Simulation summary

CoPd (space group P4/nmm) | HISS | mean density of states in a window of roughly ±0.2 eV centred on EF: 0.430 states/eV per atom | spin polarization around the Fermi energy: -48.45 % | maximum atom-resolved spin moment: 2.268 Bohr magnetons [experiment: CoPd (phase not stated): ordered moment = 1.97 μB (for Co, neutron diffraction)]
Ta₄Cu₅ (space group I4/mmm) | GGA-PBEsol | mean density of states in a window of roughly ±0.2 eV centred on EF: 0.641 states/eV per atom